{"compound": "KCu3S2", "space_group": "C2/m", "method": "r2SCAN+rVV10", "theoretical density [g cm⁻³]": 4.68, "energy relative to competing phases [meV atom⁻¹]": 12, "energy of cohesion [eV/atom]": 3.82, "lab value": "density = 4.46 g/cm³ (CsAg3S2 type, X-ray density, X-ray diffraction)"}